LAK on r2SCAN geometries gives an H atom (neighbours Zn at 1.68 Å (which has 4 O), Zn at 2.00 Å (5 O), Zn at 2.24 Å (4 O); nearest O at 2.14 and 2.21 Å) with the most spin in its sphere at interstitial H (charge 0; as H on metal; nearest metals Zn at 1.7 Å, Zn at 2.0 Å, Zn at 2.2 Å, Zn at 2.7 Å and Zn at 2.8 Å) in amorphous InZnO_x (In/Zn = 1/3) (remark: a learned potential made the glass; the structure isn't a minimum in HSE06; this form is never the stable one in HSE06) a Fermi contact term of the ¹H hyperfine interaction of 808 MHz, a ¹H hyperfine coupling tensor principal component (smallest in magnitude) of 804 MHz, an intermediate-magnitude principal value of the ¹H hyperfine tensor of 807 MHz and a largest-magnitude principal value of the ¹H hyperfine tensor of 812 MHz. DFT-r2SCAN gives an H atom (neighbours Zn at 1.75 Å (which has 4 O), In at 2.23 Å (5 O); nearest O at 2.20 and 2.45 Å) with the most spin in its sphere at interstitial H (charge 0; as H on metal; nearest metals Zn at 1.7 Å, In at 2.2 Å, In at 2.8 Å, In at 3.0 Å and Ga at 3.2 Å) in amorphous 10:1:1 indium-gallium-zinc oxide (remark: a learned potential made the glass; the structure isn't a minimum in HSE06; this form is never the stable one in HSE06) a Fermi contact term of the ¹H hyperfine interaction of 789 MHz, a ¹H hyperfine coupling tensor principal component (smallest in magnitude) of 786 MHz, an intermediate-magnitude principal value of the ¹H hyperfine tensor of 787 MHz and a largest-magnitude principal value of the ¹H hyperfine tensor of 793 MHz. HSE06 on r2SCAN geometries gives an H atom (neighbours Zn at 1.55 Å (which has 2 O); nearest O at 2.74 and 2.77 Å) at an O vacancy holding one H (charge 0; as H on metal; the missing O was bonded to 1 In, 1 Ga and 1 Zn; nearest metals Zn at 2.1 Å, Ga at 2.2 Å, In at 2.3 Å, Zn at 2.8 Å and In at 3.0 Å) in low-density amorphous structure of InGaZnO₄ at 5.24 grams per cubic centimetre (remark: not checked against measurements; a learned potential made the glass; this form is never the stable one in HSE06) a Fermi contact term of the ¹H hyperfine interaction of 54.6 MHz, a ¹H hyperfine coupling tensor principal component (smallest in magnitude) of 52.4 MHz, an intermediate-magnitude principal value of the ¹H hyperfine tensor of 52.9 MHz and a largest-magnitude principal value of the ¹H hyperfine tensor of 58.6 MHz. HSE06 on r2SCAN geometries gives an H atom (neighbours Zn at 1.59 Å (which has 3 O), Zn at 1.72 Å (3 O); nearest O at 2.45 and 2.66 Å) at interstitial H (charge 0; as H on metal; nearest metals Zn at 1.6 Å, Zn at 1.7 Å, Zn at 2.6 Å, Zn at 2.7 Å and Ga at 3.3 Å) in amorphous GaZnO_x (Ga/Zn = 1/5) (remark: a learned potential made the glass; the structure isn't a minimum in HSE06; this form is never the stable one in HSE06) a Fermi contact term of the ¹H hyperfine interaction of 505 MHz, a ¹H hyperfine coupling tensor principal component (smallest in magnitude) of 503 MHz, an intermediate-magnitude principal value of the ¹H hyperfine tensor of 505 MHz and a largest-magnitude principal value of the ¹H hyperfine tensor of 508 MHz. DFT-r2SCAN gives an H atom (neighbours In at 2.40 Å (which has 5 O); nearest O at 2.40 and 2.58 Å) with the most spin in its sphere at interstitial H (charge 0; as H on metal; nearest metals In at 2.4 Å, Zn at 2.7 Å, Zn at 2.8 Å, Zn at 3.0 Å and In at 3.1 Å) in amorphous 3:1:2 indium-gallium-zinc oxide (remark: a learned potential made the glass; the structure isn't a minimum in HSE06; this form is never the stable one in HSE06) a Fermi contact term of the ¹H hyperfine interaction of 1289 MHz, a ¹H hyperfine coupling tensor principal component (smallest in magnitude) of 1286 MHz, an intermediate-magnitude principal value of the ¹H hyperfine tensor of 1290 MHz and a largest-magnitude principal value of the ¹H hyperfine tensor of 1291 MHz. DFT-r2SCAN predicts that an H atom (neighbours Zn at 1.72 Å (which has 4 O), In at 2.38 Å (5 O); nearest O at 2.33 and 2.63 Å) with the most spin in its sphere at interstitial H (charge 0; as H on metal; nearest metals Zn at 1.7 Å, In at 2.4 Å, Zn at 3.0 Å, In at 3.2 Å and Zn at 3.2 Å) in amorphous 4:2:3 indium-gallium-zinc oxide (remark: a learned potential made the glass; the structure isn't a minimum in HSE06; this form is never the stable one in HSE06) has a Fermi contact term of the ¹H hyperfine interaction of 849 MHz, a ¹H hyperfine coupling tensor principal component (smallest in magnitude) of 847 MHz, an intermediate-magnitude principal value of the ¹H hyperfine tensor of 849 MHz and a largest-magnitude principal value of the ¹H hyperfine tensor of 852 MHz. HSE06 on r2SCAN geometries predicts that an H atom (neighbours In at 1.98 Å (which has 5 O), In at 2.00 Å (5 O); nearest O at 2.46 and 2.60 Å) at an O vacancy holding one H (charge 0; as H on metal; the missing O was bonded to 1 In and 2 Ga; nearest metals Ga at 1.8 Å, Ga at 1.9 Å, In at 2.2 Å, Ga at 3.5 Å and Ga at 3.8 Å) in amorphous In-Ga-Zn oxide (In:Ga:Zn = 2:3:1) (remark: not checked against measurements; a learned potential made the glass; this form is never the stable one in HSE06) has a Fermi contact term of the ¹H hyperfine interaction of 64.4 MHz, a ¹H hyperfine coupling tensor principal component (smallest in magnitude) of 60.4 MHz, an intermediate-magnitude principal value of the ¹H hyperfine tensor of 61.1 MHz and a largest-magnitude principal value of the ¹H hyperfine tensor of 71.8 MHz. HSE06 on r2SCAN geometries gives an H atom (neighbours Ga at 1.77 Å (which has 3 O), Zn at 1.86 Å (3 O), Zn at 2.02 Å (3 O); nearest O at 2.70 and 2.73 Å) at an O vacancy holding one H (charge 0; as H on metal; the missing O was bonded to 1 Ga and 3 Zn; nearest metals Ga at 1.8 Å, Zn at 1.9 Å, Zn at 2.2 Å, Zn at 2.7 Å and Zn at 3.3 Å) in amorphous 1:3:6 indium-gallium-zinc oxide (remark: not checked against measurements; a learned potential made the glass; this form is never the stable one in HSE06) a Fermi contact term of the ¹H hyperfine interaction of 3.6 MHz, a ¹H hyperfine coupling tensor principal component (smallest in magnitude) of 2.8 MHz, an intermediate-magnitude principal value of the ¹H hyperfine tensor of 2.9 MHz and a largest-magnitude principal value of the ¹H hyperfine tensor of 5.2 MHz. HSE06 on r2SCAN geometries gives an H atom (neighbours Zn at 1.77 Å (which has 3 O), Zn at 1.87 Å (4 O); nearest O at 2.51 and 2.60 Å) with the most spin in its sphere at interstitial H (charge 0; as H on metal; nearest metals Zn at 1.8 Å, Zn at 1.9 Å, Zn at 3.0 Å, Ga at 3.2 Å and Zn at 3.3 Å) in amorphous GaZnO_x (Ga/Zn = 1/1) (remark: a learned potential made the glass; the structure isn't a minimum in HSE06; this form is never the stable one in HSE06) a Fermi contact term of the ¹H hyperfine interaction of 884 MHz, a ¹H hyperfine coupling tensor principal component (smallest in magnitude) of 883 MHz, an intermediate-magnitude principal value of the ¹H hyperfine tensor of 883 MHz and a largest-magnitude principal value of the ¹H hyperfine tensor of 886 MHz. HSE06 on r2SCAN geometries predicts that an H atom (neighbours Zn at 1.75 Å (which has 4 O); nearest O at 2.31 and 2.40 Å) with the most spin in its sphere at interstitial H (charge 0; as H on metal; nearest metals Zn at 1.7 Å, Ga at 2.8 Å, Ga at 2.8 Å, Zn at 3.0 Å and Zn at 3.1 Å) in amorphous 1:3:2 indium-gallium-zinc oxide (remark: a learned potential made the glass; the structure isn't a minimum in HSE06; this form is never the stable one in HSE06) has a Fermi contact term of the ¹H hyperfine interaction of 1091 MHz, a ¹H hyperfine coupling tensor principal component (smallest in magnitude) of 1089 MHz, an intermediate-magnitude principal value of the ¹H hyperfine tensor of 1090 MHz and a largest-magnitude principal value of the ¹H hyperfine tensor of 1094 MHz. HSE06 on r2SCAN geometries gives an H that isn't a hydroxyl's at an O vacancy holding one H (charge 0; with one electron trapped on metals) in amorphous InZnO_x (In/Zn = 1/2) (remark: not checked against measurements; a learned potential made the glass; such forms are almost never the stable ones; most sites may ionize in a larger cell) an average isotropic ¹H hyperfine coupling constant over 5 sites of 12 MHz, a minimum isotropic ¹H hyperfine coupling constant over 5 sites of 7 MHz, a ¹H isotropic hyperfine parameter (upper end of the range over 5 sites) of 25 MHz and a variability (1 SD) of the Fermi contact term of the ¹H hyperfine interaction across 5 sites of 7.00 MHz. LAK on r2SCAN geometries predicts that an H atom (neighbours Ga at 1.61 Å (which has 3 O), Zn at 1.85 Å (4 O); nearest O at 2.41 and 2.73 Å) at an O vacancy holding one H (charge 0; as H on metal; the missing O was bonded to 2 Ga and 1 Zn; nearest metals Ga at 1.6 Å, Ga at 1.8 Å, Zn at 2.2 Å, Ga at 2.9 Å and Ga at 3.1 Å) in amorphous GaZnO_x (Ga/Zn = 5/1) (remark: not checked against measurements; a learned potential made the glass; it may ionize in a larger cell; this form is never the stable one in HSE06) has a Fermi contact term of the ¹H hyperfine interaction of 208 MHz, a ¹H hyperfine coupling tensor principal component (smallest in magnitude) of 202 MHz, an intermediate-magnitude principal value of the ¹H hyperfine tensor of 206 MHz and a largest-magnitude principal value of the ¹H hyperfine tensor of 215 MHz. HSE06 on r2SCAN geometries predicts that an H atom (neighbours Zn at 1.70 Å (which has 4 O); nearest O at 2.33 and 2.47 Å) with the most spin in its sphere at interstitial H (charge 0; as H on metal; nearest metals Zn at 1.7 Å, Ga at 2.5 Å, Ga at 2.8 Å, Ga at 2.9 Å and In at 2.9 Å) in amorphous In-Ga-Zn oxide (In:Ga:Zn = 1:2:1) (remark: a learned potential made the glass; this form is never the stable one in HSE06) has a Fermi contact term of the ¹H hyperfine interaction of 1082 MHz, a ¹H hyperfine coupling tensor principal component (smallest in magnitude) of 1080 MHz, an intermediate-magnitude principal value of the ¹H hyperfine tensor of 1082 MHz and a largest-magnitude principal value of the ¹H hyperfine tensor of 1084 MHz. DFT-r2SCAN predicts that an H atom (neighbours Ga at 1.69 Å (which has 3 O), Zn at 1.85 Å (3 O), Zn at 1.92 Å (3 O); nearest O at 2.55 and 2.73 Å) at an O vacancy holding one H (charge 0; as H on metal; the missing O was bonded to 1 Ga and 3 Zn; nearest metals Zn at 1.8 Å, Ga at 1.8 Å, Zn at 2.9 Å, Zn at 3.4 Å and Zn at 3.4 Å) in amorphous 1:1:2 indium-gallium-zinc oxide (remark: not checked against measurements; a learned potential made the glass; this form is never the stable one in HSE06) has a Fermi contact term of the ¹H hyperfine interaction of 3.8 MHz, a ¹H hyperfine coupling tensor principal component (smallest in magnitude) of 2.5 MHz, an intermediate-magnitude principal value of the ¹H hyperfine tensor of 2.9 MHz and a largest-magnitude principal value of the ¹H hyperfine tensor of 6.0 MHz. LAK on r2SCAN geometries gives an H atom (neighbours Zn at 1.59 Å (which has 3 O), Zn at 1.70 Å (3 O); nearest O at 2.48 and 2.75 Å) at an O vacancy holding one H (charge 0; as H on metal; the missing O was bonded to 3 In and 1 Zn; nearest metals Zn at 1.9 Å, In at 2.5 Å, Zn at 2.6 Å, In at 2.6 Å and In at 2.8 Å) in amorphous 5:1:6 indium-gallium-zinc oxide (remark: not checked against measurements; a learned potential made the glass; the structure isn't a minimum in HSE06; it may ionize in a larger cell; this form is never the stable one in HSE06) a Fermi contact term of the ¹H hyperfine interaction of 10 MHz, a ¹H hyperfine coupling tensor principal component (smallest in magnitude) of 9.1 MHz, an intermediate-magnitude principal value of the ¹H hyperfine tensor of 9.5 MHz and a largest-magnitude principal value of the ¹H hyperfine tensor of 11.4 MHz. LAK on r2SCAN geometries gives an H atom (neighbours Ga at 1.66 Å (which has 3 O), In at 2.40 Å (4 O); nearest O at 2.79 and 2.80 Å) at an O vacancy holding one H (charge 0; as H on metal; the missing O was bonded to 2 In, 1 Ga and 1 Zn; nearest metals Ga at 1.9 Å, In at 2.4 Å, Zn at 2.5 Å, In at 2.6 Å and In at 3.6 Å) in amorphous 3:2:1 indium-gallium-zinc oxide (remark: not checked against measurements; a learned potential made the glass; it may ionize in a larger cell; this form is never the stable one in HSE06) a Fermi contact term of the ¹H hyperfine interaction of 121 MHz, a ¹H hyperfine coupling tensor principal component (smallest in magnitude) of 118 MHz, an intermediate-magnitude principal value of the ¹H hyperfine tensor of 119 MHz and a largest-magnitude principal value of the ¹H hyperfine tensor of 127 MHz. DFT-r2SCAN gives an H atom (neighbours Ga at 2.18 Å (which has 4 O); nearest O at 2.46 and 2.51 Å) with the most spin in its sphere at interstitial H (charge 0; as H on metal; nearest metals Ga at 2.2 Å, Ga at 2.9 Å, In at 3.1 Å, Ga at 3.3 Å and Ga at 3.3 Å) in amorphous InGaO_x (In/Ga = 1/5) (remark: a learned potential made the glass; the structure isn't a minimum in HSE06; this form is never the stable one in HSE06) a Fermi contact term of the ¹H hyperfine interaction of 1324 MHz, a ¹H hyperfine coupling tensor principal component (smallest in magnitude) of 1320 MHz, an intermediate-magnitude principal value of the ¹H hyperfine tensor of 1323 MHz and a largest-magnitude principal value of the ¹H hyperfine tensor of 1330 MHz. LAK on r2SCAN geometries gives an H atom (neighbours In at 1.95 Å (which has 5 O); nearest O at 2.05 and 2.26 Å) with the most spin in its sphere at interstitial H (charge 0; as H on metal; nearest metals In at 1.9 Å, Ga at 2.3 Å, In at 2.5 Å, Ga at 2.9 Å and In at 3.1 Å) in amorphous InGaO_x (In/Ga = 1/1) (remark: a learned potential made the glass; the structure isn't a minimum in HSE06; this form is never the stable one in HSE06) a Fermi contact term of the ¹H hyperfine interaction of 953 MHz, a ¹H hyperfine coupling tensor principal component (smallest in magnitude) of 947 MHz, an intermediate-magnitude principal value of the ¹H hyperfine tensor of 953 MHz and a largest-magnitude principal value of the ¹H hyperfine tensor of 959 MHz. DFT-r2SCAN predicts that an H that isn't a hydroxyl's at interstitial H (charge 0; with a neutral H atom or a hole on O) in amorphous 2:1:2 indium-gallium-zinc oxide (remark: a learned potential made the glass; such forms are almost never the stable ones; most sites ionize in HSE06) has an average isotropic ¹H hyperfine coupling constant over 6 sites of 784 MHz, a minimum isotropic ¹H hyperfine coupling constant over 6 sites of 534 MHz, a ¹H isotropic hyperfine parameter (upper end of the range over 6 sites) of 983 MHz and a variability (1 SD) of the Fermi contact term of the ¹H hyperfine interaction across 6 sites of 159 MHz. DFT-r2SCAN predicts that an H atom (neighbours In at 1.85 Å (which has 4 O), In at 1.88 Å (4 O); nearest O at 2.57 and 2.59 Å) at an O vacancy holding two H (charge +1; as two H on metals; the missing O was bonded to 3 In and 1 Zn; nearest metals In at 2.2 Å, In at 2.2 Å, In at 2.5 Å, Zn at 2.6 Å and In at 3.3 Å) in amorphous In-Zn oxide (In:Zn = 2:1) (remark: a learned potential made the glass; the structure isn't a minimum in HSE06; this form is never the stable one in HSE06) has a Fermi contact term of the ¹H hyperfine interaction of 56.1 MHz, a ¹H hyperfine coupling tensor principal component (smallest in magnitude) of 53.4 MHz, an intermediate-magnitude principal value of the ¹H hyperfine tensor of 54.4 MHz and a largest-magnitude principal value of the ¹H hyperfine tensor of 60.4 MHz. LAK on r2SCAN geometries gives an H atom (neighbours Zn at 1.71 Å (which has 4 O), Ga at 1.91 Å (5 O); nearest O at 2.35 and 2.36 Å) with the most spin in its sphere at interstitial H (charge 0; as H on metal; nearest metals Zn at 1.7 Å, Ga at 1.9 Å, Ga at 2.6 Å, Zn at 2.8 Å and Ga at 3.4 Å) in amorphous GaZnO_x (Ga/Zn = 2/1) (remark: a learned potential made the glass; the structure isn't a minimum in HSE06; this form is never the stable one in HSE06) a Fermi contact term of the ¹H hyperfine interaction of 883 MHz, a ¹H hyperfine coupling tensor principal component (smallest in magnitude) of 879 MHz, an intermediate-magnitude principal value of the ¹H hyperfine tensor of 882 MHz and a largest-magnitude principal value of the ¹H hyperfine tensor of 887 MHz. HSE06 on r2SCAN geometries predicts that an H atom (neighbours Zn at 1.77 Å (which has 4 O), Zn at 2.02 Å (4 O), In at 2.41 Å (5 O); nearest O at 2.36 and 2.50 Å) at interstitial H (charge 0; as H on metal; nearest metals Zn at 1.8 Å, Zn at 2.0 Å, In at 2.4 Å, Zn at 2.6 Å and In at 3.0 Å) in amorphous 1:1:4 indium-gallium-zinc oxide (remark: a learned potential made the glass; the structure isn't a minimum in HSE06; this form is never the stable one in HSE06) has a Fermi contact term of the ¹H hyperfine interaction of 705 MHz, a ¹H hyperfine coupling tensor principal component (smallest in magnitude) of 703 MHz, an intermediate-magnitude principal value of the ¹H hyperfine tensor of 705 MHz and a largest-magnitude principal value of the ¹H hyperfine tensor of 707 MHz. LAK on r2SCAN geometries gives an H atom (neighbours Zn at 1.75 Å (which has 5 O), Ga at 2.13 Å (4 O); nearest O at 2.22 and 2.32 Å) with the most spin in its sphere at interstitial H (charge 0; as H on metal; nearest metals Zn at 1.7 Å, Ga at 2.1 Å, Ga at 2.6 Å, Ga at 2.7 Å and Ga at 3.1 Å) in amorphous 1:4:1 indium-gallium-zinc oxide (remark: a learned potential made the glass; this form is never the stable one in HSE06) a Fermi contact term of the ¹H hyperfine interaction of 1002 MHz, a ¹H hyperfine coupling tensor principal component (smallest in magnitude) of 1000 MHz, an intermediate-magnitude principal value of the ¹H hyperfine tensor of 1001 MHz and a largest-magnitude principal value of the ¹H hyperfine tensor of 1006 MHz.